Compound	Space group	System	Functional	Remark	Result	experiment
Mn₂PtNi₅	No. 65	-	PET-OMat-S (machine-learned potential)	-	mean atomic volume 11.9 Å³ per atom	-
Ba2LaCu3O7	Pmmm	+2% biaxial strain in the (001) plane	DFT (PBEsol)	-	direction-averaged in-plane stress σ_ip (positive for tension) 4.917 GPa	-
AlTaSe₄	No. 109	-	DFT-LDA	-	density of states within about 0.4 eV of the Fermi energy 0.285 states/eV per atom	-
LiAgV₂F₈	No. 63	-	DFT (r2SCAN)	-	highest spin moment of any atom 1.900 μ_B	-
monoclinic lithium sulfate	-	-3% uniaxial strain along [010]	SevenNet-l3i5 (machine-learned potential)	-	strain energy 1.817 meV per atom; σ (uniaxial, tension positive) -1.559 GPa	-
Al₂AsSb	No. 115	-	WC	without LO-TO splitting	maximum zone-center phonon frequency (no LO-TO splitting) 356 cm-1	-
LaLuF₆	No. 10	-	DFT (PBEsol)	-	isotropic shear modulus μ (Hill approximation) 34.20 GPa; polycrystalline Young's modulus (Hill) 89.29 GPa; VRH Poisson's ratio 0.306; longitudinal acoustic velocity (polycrystalline average) 4.632 km/s; shear sound speed (polycrystalline) 2.451 km/s; elastic-constant Debye temperature T_D 326.4 K	-
ilmenite-type MgSnO3	R-3	at 3 GPa	HSE06@PBE	-	theoretical min. direct gap 4.776 eV	-
GeZnTe2	R-3m	-	SevenNet-0 (machine-learned potential)	-	minimum optical phonon frequency ω_min at the Γ point (imaginary modes negative) -59.83 cm-1	-
ZrAl₂ (zirconium dialuminide)	No. 227	-	DFT (r2SCAN)	-	ρ_calc 4.577 g/cc; mean nearest-neighbour distance 2.803 Å; cell length a 7.497 Å; mean bond length between the Zr site and its 16 nearest neighbours 3.143 Å	ZrAl2 (C14, MgZn2 type Laves phase, P63/mmc): density = 4.56 g/cm³ (calculated from X-ray cell)
ZrMoCN	P3m1	-	SevenNet-l3i5 (machine-learned potential)	without LO-TO splitting	maximum zone-center phonon frequency (no LO-TO splitting) 540 cm-1	-
LaPtAl₃	No. 107	-	DFT (PBE)	-	density of states within about 0.2 eV of the Fermi energy 0.504 states/eV per atom; isotropic shear modulus μ (Hill approximation) 43.90 GPa; polycrystalline Young's modulus (Hill) 113.6 GPa; elastic stiffness constant C11 144.7 GPa; elastic stiffness constant C12 49.77 GPa; elastic stiffness constant C13 72.69 GPa	-